crystal	symmetry	case	functional	remark	result
Mg$_5$Au	P4/mmm	-	optB88-vdW	-	volume 21.2 Å³/atom
SnNBr	P4/nmm	-	r2SCAN	-	volume 21.1 Å³/atom
MgNi$_2$Al	P4/mmm	-	BEEF-vdW	without LO-TO splitting	top optical phonon 343 cm-1
Zn$_2$TeSe	P$\bar{4}$m2	-	PET-MAD-S 1.6 (machine-learned potential)	-	mean lattice thermal conductivity at 300 K 15.94 W/(m K); lattice thermal conductivity across the c axis at 300 K 16.29 W/(m K); lattice thermal conductivity along the c axis at 300 K 15.25 W/(m K); mean lattice thermal conductivity at 300 K with a single isotope of each element 16.69 W/(m K)
Co$_3$Si	Pm$\bar{3}$m	-	r2SCAN	-	density of states within about 0.2 eV of the Fermi level 0.796 states/eV per atom; mean Fermi velocity 3.421 10⁵ m/s; spin polarisation near the Fermi level -44.31 %; largest spin moment on one atom 1.580 μB
Hf$_4$AuZn	Cmmm	-	MACE-MPA-0 (machine-learned potential)	-	energy of formation -0.30 eV/atom
BaPtO3	#63	-	DD-RSH-CAM	-	calculated band gap 3.10 eV
BaAuInGe$_2$	I$\bar{4}$m2	at the lattice parameters of BaAuAgGe$_2$	PBEsol	-	density of states within about 0.2 eV of the Fermi level 0.234 states/eV per atom; Drude plasma energy (mean over directions) 3.845 eV; Drude plasma energy (in the basal plane) 3.982 eV; Drude plasma energy (along c) 3.553 eV; resistivity times mean free path, ρλ (mean over directions) 27.26 10⁻¹⁶ Ω m²; resistivity times mean free path, ρλ (in the basal plane) 25.19 10⁻¹⁶ Ω m²
MgZnCdSe2Te	Cm	-	r2SCAN+rVV10	-	energy of formation -0.83 eV/atom
TiMoNi	I4mm	-	PBEsol	-	lowest optical phonon at the zone centre (negative if imaginary) 155.3 cm⁻¹; resistivity from phonons at 300 K (in the basal plane) 26.94 μΩ cm; resistivity from phonons at 300 K (along c) 30.36 μΩ cm; electron-phonon coupling constant λ 0.420; electrons' mean free path at 300 K 5.084 nm
BaAu2Ga2	I4/mmm	+0.75% uniaxial strain along [001]	r2SCAN	-	lowest optical phonon at the zone centre (negative if imaginary) 56.69 cm⁻¹
CdAlAsS	R3m	-	PBEsol	-	elastic constant C13 41.80 GPa; elastic constant C33 124.0 GPa; elastic constant C44 23.92 GPa; Poisson's ratio (Hill average) 0.316; longitudinal speed of sound in a polycrystal 4.896 km/s; transverse speed of sound in a polycrystal 2.539 km/s